* RuNiCu intermetallic [P3m1, #156]: PET-OMat-S (machine-learned potential) B0 198 GPa
* MnCl2 [R-3m], on the lattice of CoCl2: LDA B0 63 GPa [experimental value: unstrained MnCl2 (R-3m): bulk modulus = 17.8 GPa]
* cinnabar-type CdTe, using the HgTe cell parameters: MACE-MPA-0+D3(BJ) (machine-learned potential) B0 48 GPa [experimental value: unstrained CdTe (phase not stated): bulk modulus = 44.5 GPa (4 K, adiabatic)]
* W2CrO9 (tungsten chromium oxide) [P4/mmm, #123]: PET-OMat-S (machine-learned potential) B0 154 GPa
* SnSi5 [P3m1]: r2SCAN B0 83 GPa
* CsI (cesium iodide) [P63/mmc, #194], pressure: 1 GPa: PBE+D4 B0 14 GPa [experimental value: CsI (CsCl structure, Pm-3m) at ambient pressure: bulk modulus = 12.9 GPa (298 K, from single-crystal elastic constants)]
* 4H-SiC, relaxed from P63mc: PET-OMat-S (machine-learned potential) B0 213 GPa [experimental value: bulk modulus = 220 GPa (4H, 300 K, adiabatic, from measured elastic constants)]
* In2GaP3 (indium gallium phosphide) [P3m1, #156]: PET-OMat-S (machine-learned potential) B0 62 GPa
* Au2SrSnO4 [P-3m1]: MACE-MPA-0 (machine-learned potential) B0 58 GPa
* Re2MoO9 (rhenium molybdenum oxide) [Cmmm, #65]: CHGNet 0.3.0 (machine-learned potential) B0 142 GPa
* Pb2SSe [C2/m]: SevenNet-l3i5 (machine-learned potential) B0 49 GPa
* NbBSi2 [R3m, #160]: PET-OMat-S (machine-learned potential) (remark: doubtful: it relaxed to a cell whose proportions differ from the given one's by over 8%) B0 140 GPa
* MgSnN2 (magnesium tin nitride) [I-42d, #122]: PBEsol B0 129 GPa
* GdPt3 intermetallic [Pm-3m, #221]: PBEsol B0 195 GPa
* W6RuPt [P4/mmm]: MACE-MPA-0 (machine-learned potential) B0 272 GPa
* Pt2CoPdSi8 [R-3m]: MACE-MPA-0 (machine-learned potential) B0 147 GPa
* BaSrNI [R3m, #160]: PBE B0 38 GPa
* Ag [Fm-3m, #225]: r2SCAN B0 105 GPa [experimental value: bulk modulus = 100.7 GPa (298 K, isothermal)]
* fcc Ni: EAM (force field) B0 181 GPa [experimental value: bulk modulus = 183 GPa (isothermal)]
* ZnO (zinc oxide) [F-43m, #216]: SCAN B0 159 GPa [experimental value: ZnO (wurtzite, P63mc): bulk modulus = 139.4 GPa]
* In4C3N [Pm-3m, #221]: PET-OMat-S (machine-learned potential) B0 136 GPa
* GaAlPSb [Pmm2, #25]: PBEsol B0 66 GPa
* Ga7N4P3 [R3m, #160]: PET-OMAD-S (machine-learned potential) B0 116 GPa
* Ir4SiPd [P-6m2, #187]: PET-OMat-S (machine-learned potential) B0 271 GPa